DFT results

wurtzite AlN (P6₃mc), Zr_Al-Si_Al associate, charge 0, spin 1, about C1 symmetry, nucleus: Al with 4 N at 1.89 to 1.94 Å, 2.8 Å from the atom with the most spin; HSE (remark: the isotropic part lacks core polarization); isotropic ²⁷Al HFCC -2.88 MHz; ²⁷Al anisotropic hyperfine constant b (A∥ = a + 2b) 1.98 MHz
α-Al₂O₃, Zr_Al-Zr_Al associate, charge +1, spin 1/2, about D3 symmetry, nucleus: Al with 6 O at 1.83 to 2.01 Å, 3.51 Å from the atom with the most spin, mean of 6 alike; DD-PBE0 on HSE06 geometries (remark: the isotropic part lacks core polarization); isotropic ²⁷Al HFCC 2.09 MHz; ²⁷Al anisotropic hyperfine constant b (A∥ = a + 2b) 0.37 MHz
hexagonal La2O3 (P-3m1), Al on La's site next to Y on La's site, charge -1, spin 1/2, about Cs symmetry, nucleus: Al with 4 O at 1.78 to 1.82 Å, 1 Y at 3.19 Å and 2 La at 3.24 Å, part of the defect, 3.19 Å from the atom with the most spin; PBEsol on HSE06 geometries (remark: the isotropic part lacks core polarization); isotropic ²⁷Al HFCC 17.1 MHz; ²⁷Al anisotropic hyperfine constant b (A∥ = a + 2b) 0.33 MHz